Simulation summary

Formula	Symmetry	Functional	Remark	Hole effective mass (harmonic mean over directions) [m_0]
rhombohedral gallium(III) fluoride	R-3m	GLLB-SC	doubtful	0.550